Computed values

When cubic Ba2NiUO6 (Fm-3m) is calculated with r²SCAN+U, the volume is 15 Å^3/atom.

We ran r²SCAN+rVV10 on triclinic Bi7CoSb24S48 (P1) and found that its volume is 25 Å^3/atom.

When orthorhombic Ti5V (Amm2) is calculated with r²SCAN, the volume is 17 Å^3/atom.

We ran r²SCAN on orthorhombic KAgZrS3 (Cmcm) and found that its volume is 23 Å^3/atom.